| Formula | Space group | Case | Method | Remark | ⁴⁷Ti QCC [MHz] |
|---|---|---|---|---|---|
| rutile TiO$_{2}$ | P4$_{2}$/mnm | palladium atom occupying a titanium lattice site (Pd$_\text{Ti}$), charge -1, spin 1/2, about D2h symmetry, nucleus: Ti with 6 O at 1.87 to 2.00 Å, 3.58 Å from the atom with the most spin, mean of 4 alike | PBEsol on HSE06 geometries | not checked against measurements | -25.7 |